According to PBE+D3(BJ), Li$_4$Mg$_8$Ga$_3$Ag in Pm$\bar{3}$m (remark: doubtful: it includes the strain energy of another functional's geometry) has a ΔH$_{mix}$ relative to LiMg$_2$Ag (Fm$\bar{3}$m) and LiMg$_2$Ga (Fm$\bar{3}$m) of -17.75 meV atom⁻¹.

According to DFT-LDA, Li$_2$Mg$_4$GaAg in P4/mmm (remark: doubtful: it includes the strain energy of another functional's geometry) has a ΔH$_{mix}$ relative to LiMg$_2$Ag (Fm$\bar{3}$m) and LiMg$_2$Ga (Fm$\bar{3}$m) of -22.14 meV atom⁻¹.